Simulation summary

According to HSE06 at r2SCAN's lattice, the H interstitial complexed with the Zr vacancy in m-ZrO₂ (C1 geometry, q = -3) (remark: the structure may be metastable in r2SCAN) has a H-O bond distance at the defect site of 0.977 Å and a d(H···O) from the defect H to the closest acceptor it faces of 1.884 Å.
According to PBEsol at r2SCAN's lattice, the H interstitial complexed with substitutional Mg on the Ga site in beta-Ga₂O₃ (C2/m, #12) (net charge 0, gallium site of coordination number 6, defect symmetry C1) has a H-O bond distance at the defect site of 1.008 Å and a d(H···O) from the defect H to the closest acceptor it faces of 1.753 Å.
At the HSE06 at r2SCAN's lattice level, the H interstitial complexed with substitutional Si on the Hf site in ferroelectric orthorhombic HfO₂ (C1 geometry, q = +1) shows a H-O bond distance at the defect site of 0.974 Å, a d(H···O) from the defect H to the closest acceptor it faces of 1.831 Å and an average Si–O bond length over 5 bonds to the defect Si of 1.817 Å.